We ran r2SCAN-D4//ωB97X-D3(BJ) on the gas-phase dissociative electron attachment e⁻ + Y(NMe2)3 → Y(NMe2)2⁻ + NMe2 (remark: not checked against measurements) and found that its thermochemical threshold at 0 K is 2.69 eV.
We ran transition-state theory on rev-vdW-DF2//r2SCAN+rVV10 on the reaction AsH2C(CH3)3(g) + CH3* → AsHC(CH3)3* + CH4(g) (exchange with a surface group; the molecule's H atom bonds to the surface group's C atom, and the rest of the molecule stays on the surface) at a surface In atom on otherwise clean InP(110) (a neighbouring P bears H, 1.47 nm² cell) (remark: not checked against measurements) and found that its common logarithm of the rate constant in s⁻¹ for the adsorbed reactant to cross the barrier at 400 °C is 5.0, its common logarithm of the rate constant in s⁻¹ for the adsorbed reactant to cross the barrier at 550 °C is 6.3 and its common logarithm of the rate constant in s⁻¹ for the adsorbed reactant to cross the barrier at 700 °C is 7.2.
We ran LAK ΔSCF on r2SCAN geometries on a metal with a share of the trapped electrons at interstitial H (charge -1; with two electrons trapped on metals) in amorphous In-Zn oxide (In:Zn = 1:5) (remark: not checked against measurements; a learned potential made the glass; without the cell's charged background, about 0.2 eV higher per unit of positive charge; most sites may ionize in a larger cell; most sites include a lasting rearrangement of the glass; most sites are probably less stable than at charge +1) and found that its site-averaged In 3d CLS (14 In sites, site BE minus mean In BE in the defect-free film) is -0.57 eV, its min. ΔBE(In 3d) (14 In sites, vs. mean In BE of the defect-free film) is -1.00 eV, its XPS binding-energy shift of In 3d from the indium average in the defect-free film (highest value among 14 sites where the probed atom is In) is 0.06 eV, its avg. ΔBE(In 3d) (7 sites bonded to 3 O, vs. mean In BE of the defect-free film) is -0.50 eV and its avg. ΔBE(In 3d) (6 sites bonded to 4 O, vs. mean In BE of the defect-free film) is -0.65 eV.
When the (44-83) twin–matrix interface in TaN (structure type WC) is calculated with r²SCAN (remark: not checked against measurements; a lower structure may exist), the GB energy is 2.963 J/m² and the excess volume per unit interface area is 0.60 Å.